Simulation summary

B1 BaO with 2 substitutional Ca on the Ba sublattice per 16-formula-unit supercell, single SQS, relaxed to zero stress
functional: r2SCAN+rVV10
remark: not checked against measurements
E − E(0.875 rock-salt BaO + 0.125 rock-salt CaO): 87.8 meV per formula unit